{"formula": "wurtzite cadmium telluride", "case": "(11-20) surface, 4.6 Å film", "xc": "PET-OMAD-S (machine-learned potential)", "specific surface energy [J/m²]": 0.21}
{"formula": "tin monoxide (SnO)", "sg": "Pmmn, no. 59", "case": "Ga(Sn) center, under -1.6% of biaxial strain in the (100) plane, 6.25% Ga", "xc": "rev-vdW-DF2", "unit cell dimension a [Å]": 3.777, "lattice parameter b [Å]": 3.857, "cell length c [Å]": 4.672, "average distance from the dopant site to its 4 nearest neighbors [Å]": 2.161, "per-atom volume change ΔV/V0 [%]": -1.862}
{"formula": "Ba2SnTiO6", "sg": "Amm2", "case": "neutral Ti-on-Ba antisite, 30-atom cell", "xc": "DFT-PBEsol", "average outward relaxation of the first-neighbor shell around the defect [Å]": -0.018, "largest atomic shift in the host crystal [Å]": 0.473}
{"formula": "chalcopyrite magnesium silicon arsenide", "case": "(110) surface, 6.3 Å film", "xc": "DFT-PBEsol", "specific surface energy [J/m²]": 0.72}
{"formula": "WNbS2Se2", "sg": "Pm, no. 6", "xc": "PBE+D3(BJ)", "formation energy from the elements [eV atom⁻¹]": -0.89}
{"formula": "Rh3YB", "sg": "R-3m, no. 166", "xc": "DFT-PBEsol", "DOS near EF (about ±0.4 eV) [states/eV per atom]": 0.533}
{"formula": "CuAu3", "sg": "P4/mmm, no. 123", "xc": "PBE+D3(BJ)", "DOS near EF (about ±0.4 eV) [states/eV per atom]": 0.283}
{"formula": "W2NbS6", "sg": "Cm, no. 8", "case": "isolated sheet, 2 layers", "xc": "rVV10", "vacuum work function [eV]": 5.93}
{"formula": "Nb2Hf4C3N3", "sg": "Pm, no. 6", "case": "neutral Vac(Nb) center (next to 4 C and 2 N), 24-atom cell, from the pure elements", "xc": "DFT-PBE", "remark": "doubtful: it includes the strain energy of another functional's geometry", "E_form [eV]": 3.86}
{"formula": "scandium aluminate (ScAlO3)", "sg": "R32, no. 155", "xc": "DFT-PBEsol", "computed largest eigenvalue gap in the neighborhood of the Fermi level [eV]": 4.411, "computed occupied-unoccupied gap [eV]": 4.411}
{"formula": "Bi2Ca2Sr2O", "sg": "Imm2, no. 44", "case": "(100) surface, 9.6 Å film", "xc": "DFT-r2SCAN", "conduction band minimum below the vacuum level [eV]": 2.50}
{"formula": "ZnCd2SSe2", "sg": "Cm, no. 8", "xc": "DFT-PBE", "minimum nearest-neighbour distance [Å]": 2.351}
{"formula": "Zn2SO", "sg": "P-4m2, no. 115", "xc": "DFT-PBE", "Hill shear modulus [GPa]": 35.41, "isotropic Young's modulus in the Voigt–Reuss–Hill (VRH) scheme [GPa]": 94.25, "excess enthalpy over a mechanical mixture of F-43m ZnO and F-43m ZnS [meV/atom]": 96.69, "isotropic Poisson ratio (VRH)": 0.331, "longitudinal sound speed in the polycrystalline material [km/s]": 5.471, "aggregate shear-wave velocity VS [km/s]": 2.751}
{"formula": "zinc selenate (ZnSeO4)", "sg": "P2/c, no. 13", "xc": "DFT-PBE", "computed minimum direct energy gap [eV]": 0.701}
{"formula": "AlGa2P3", "sg": "P3m1, no. 156", "case": "(11-20) surface, 7.8 Å film", "xc": "WC", "conduction band minimum below the vacuum level [eV]": 4.11}
{"formula": "In3Al2P2As3", "sg": "Cm", "case": "(010) surface, 6.2 Å film", "xc": "DFT-r2SCAN", "computed bandgap [eV]": 0.87}